r2SCAN+rVV10 predicts that atomic H adsorbed on Si(111), with one CH3 on each top Si atom (coverage 0.87 per nm²) (remark: the gap nearly closes, so it's sensitive to the cell and method; at best metastable, as a reacted form is lower in r2SCAN+rVV10; a bond of the surface opens) has a ΔE<sub>vac</sub> on adsorption of -0.09 eV and an absolute value of the Hirshfeld magnetic moment on the adsorbate of 0.03 Bohr magnetons.